Calculated properties

Crystal, System, Theory, Remark, "O 1s binding energy shift in the initial-state approximation, relative to the O mean in the pristine film [eV]", Initial-state O 1s core-level binding energy shift relative to the same atom in the defect-free structure [eV]
a-InGaZnO4 obtained at a quenching rate of 3 K ps⁻¹, "O atom (bonded to 1 In, 1 Ga and 2 Zn; 3.91 Å from the defect) at interstitial H (charge -1; as H on metal; nearest metals Ga at 1.7 Å, Zn at 1.9 Å, Ga at 2.4 Å, Ga at 2.6 Å and Ga at 3.2 Å)", r²SCAN, "not checked against measurements; a learned potential made the glass; usually not the lowest form at this charge; without the cell's charged background, about 0.2 eV higher per unit of positive charge; with the core hole its sign may differ", 0.21, -0.09
amorphous indium zinc oxide with an atomic In:Zn ratio of 1:5, "O atom (bonded to 5 Zn; to 1 In and 3 Zn without the defect; 2.54 Å from the defect) at interstitial H (charge -1; as H on metal; nearest metals Zn at 1.7 Å, Zn at 1.9 Å, In at 2.5 Å, Zn at 2.6 Å and Zn at 2.7 Å)", r²SCAN, "not checked against measurements; a learned potential made the glass; usually not the lowest form at this charge; without the cell's charged background, about 0.2 eV higher per unit of positive charge; with the core hole its sign may differ", 0.27, 0.50
non-crystalline In–Ga–Zn oxide with [In]:[Ga]:[Zn] = 4:2:3, "O atom (bonded to 2 In and 1 Zn; 3.08 Å from the defect) at interstitial H (charge -1; as H on metal; nearest metals In at 1.9 Å, Ga at 2.0 Å, Ga at 2.1 Å, Ga at 2.8 Å and Zn at 3.4 Å)", r²SCAN, "not checked against measurements; a learned potential made the glass; usually not the lowest form at this charge; without the cell's charged background, about 0.2 eV higher per unit of positive charge; with the core hole its sign may differ", -1.09, -0.27
non-crystalline In2O3, "O atom (bonded to 3 In; 3.41 Å from the defect) at interstitial H (charge -1; as a hydroxyl; nearest metals In at 2.2 Å, In at 2.4 Å, In at 2.5 Å, In at 3.0 Å and In at 3.4 Å)", r²SCAN, "not checked against measurements; a learned potential made the glass; it may ionize in a larger cell; metals trap two of the electrons, and in HSE06 such forms are almost never as stable as charge +1; without the cell's charged background, about 0.2 eV higher per unit of positive charge; with the core hole its sign may differ", 0.00, 0.02
non-crystalline In–Ga–Zn oxide with [In]:[Ga]:[Zn] = 5:1:6, "O atom (bonded to 1 In and 3 Zn; 2.99 Å from the defect) at an O vacancy holding one H (charge -1; as H on metal; the missing O was bonded to 1 In, 1 Ga and 2 Zn; nearest metals Zn at 2.0 Å, In at 2.1 Å, Zn at 2.3 Å, Ga at 2.4 Å and Zn at 2.9 Å)", r²SCAN, "not checked against measurements; a learned potential made the glass; it may ionize in a larger cell; metals trap two of the electrons, and in HSE06 such forms are almost never as stable as charge +1; without the cell's charged background, about 0.2 eV higher per unit of positive charge; with the core hole its sign may differ", -0.12, 0.04
non-crystalline In–Ga–Zn oxide with [In]:[Ga]:[Zn] = 5:1:3, "O atom (bonded to 2 In and 2 Zn; 3.59 Å from the defect) at an O vacancy holding one H (charge +1; as H on metal; the missing O was bonded to 3 In and 1 Zn; nearest metals In at 2.0 Å, In at 2.4 Å, In at 2.5 Å, Zn at 2.9 Å and In at 3.4 Å)", r²SCAN, "not checked against measurements; a learned potential made the glass; the structure isn't a minimum in HSE06; without the cell's charged background, about 0.2 eV higher per unit of positive charge; with the core hole its sign may differ", -0.60, -0.28
non-crystalline In–Ga–Zn oxide with [In]:[Ga]:[Zn] = 2:1:1, "O atom (bonded to 2 In, 1 Ga and 1 Zn; 2.55 Å from the defect) at an O vacancy holding two H (charge +2; as one H on metal and a hydroxyl; the missing O was bonded to 2 Ga and 1 Zn; nearest metals Ga at 1.8 Å, Ga at 1.9 Å, Zn at 2.1 Å, Ga at 2.5 Å and Ga at 3.7 Å)", r²SCAN, "not checked against measurements; a learned potential made the glass; without the cell's charged background, about 0.2 eV higher per unit of positive charge; with the core hole its sign may differ", 0.53, 0.27
amorphous In-Ga oxide (In:Ga = 1:1), "O atom (bonded to 1 In and 2 Ga; 3.92 Å from the defect) at interstitial H (charge +1; as a hydroxyl; nearest metals Ga at 2.3 Å, Ga at 2.3 Å, Ga at 2.5 Å, Ga at 2.9 Å and In at 3.2 Å)", r²SCAN, "not checked against measurements; a learned potential made the glass; without the cell's charged background, about 0.2 eV higher per unit of positive charge; with the core hole its sign may differ", 0.10, 0.29
amorphous Ga2O3, "O atom (bonded to 3 Ga; 2.90 Å from the defect) at an O vacancy holding two H (charge +2; as one H on metal and a hydroxyl; the missing O was bonded to 3 Ga; nearest metals Ga at 1.8 Å, Ga at 1.8 Å, Ga at 2.6 Å, Ga at 3.1 Å and Ga at 3.5 Å)", r²SCAN, "not checked against measurements; a learned potential made the glass; without the cell's charged background, about 0.2 eV higher per unit of positive charge; with the core hole its sign may differ", 0.43, 0.22
non-crystalline In–Ga–Zn oxide with [In]:[Ga]:[Zn] = 3:1:2, "O atom (bonded to 1 In, 1 Ga and 2 Zn; 2.85 Å from the defect) at interstitial H (charge -1; as a hydroxyl; nearest metals Zn at 2.3 Å, Ga at 2.4 Å, Zn at 2.7 Å, In at 2.8 Å and Ga at 2.8 Å)", r²SCAN, "not checked against measurements; a learned potential made the glass; it may ionize in a larger cell; metals trap two of the electrons, and in HSE06 such forms are almost never as stable as charge +1; includes a lasting rearrangement of the glass; without the cell's charged background, about 0.2 eV higher per unit of positive charge; with the core hole its sign may differ", 0.26, 0.01
amorphous indium gallium oxide with an atomic In:Ga ratio of 1:5, "O atom (bonded to 1 In and 3 Ga; 3.99 Å from the defect) at an O vacancy holding one H (charge +1; as H on metal; the missing O was bonded to 3 Ga; nearest metals Ga at 1.8 Å, Ga at 1.8 Å, Ga at 2.2 Å, Ga at 3.5 Å and Ga at 3.9 Å)", r²SCAN, "not checked against measurements; a learned potential made the glass; without the cell's charged background, about 0.2 eV higher per unit of positive charge; with the core hole its sign may differ", 0.25, 0.06
non-crystalline In–Ga–Zn oxide with [In]:[Ga]:[Zn] = 1:3:2, "O atom (bonded to 1 In and 2 Ga; 2.96 Å from the defect) at an O vacancy (charge 0; the missing O was bonded to 2 In and 1 Ga; nearest metals In at 1.6 Å, Ga at 1.9 Å, In at 2.0 Å, Ga at 3.2 Å and Ga at 3.2 Å)", r²SCAN, not checked against measurements; a learned potential made the glass; with the core hole its sign may differ, 0.28, 0.15
non-crystalline In–Ga–Zn oxide with [In]:[Ga]:[Zn] = 2:1:2, "O atom (bonded to 2 In and 1 Ga; 2.77 Å from the defect) at interstitial H (charge -1; as a hydroxyl; nearest metals In at 2.6 Å, In at 2.6 Å, Zn at 2.7 Å, Zn at 2.8 Å and Zn at 3.0 Å)", r²SCAN, "not checked against measurements; a learned potential made the glass; it may ionize in a larger cell; metals trap two of the electrons, and in HSE06 such forms are almost never as stable as charge +1; includes a lasting rearrangement of the glass; without the cell's charged background, about 0.2 eV higher per unit of positive charge; with the core hole its sign may differ", -0.41, 0.09